First-principles data

Compound	Case	Functional	Remark	Ti 2p3/2 core-level binding energy relative to E$_F$ (calibrated against one experimental peak) [eV]
bare C54-TiSi2(001)	surface Ti atom (bonded to 8 Si, and to Br and Ti of the adsorbate; level with the adsorbate-free surface's top heavy atom; one of 2 alike) beside intact adsorbed TiBr4, coverage 0.64 per nm²	PBEsol ΔSCF on r2SCAN+rVV10 geometries	its lab check passed, but had no case like this; the thin slab distorts; the surface is metastable, as it has a lower form; partly dissociated, with a bond stretched by over 18%; its calibration, in a metal, may not carry over	453.91